First-principles data

According to LDA, the (0001) surface of ilmenite-type MgGeO₃ (#148) (18.3 Å film) has a CBM depth below vacuum of 2.24 eV.

At the HSE06 level, a two-dimensional (2D) nanosheet of Bi₂InSbTe₆ (#8) (1 layer) (remark: doubtful) shows a CBM depth below vacuum of 4.41 eV.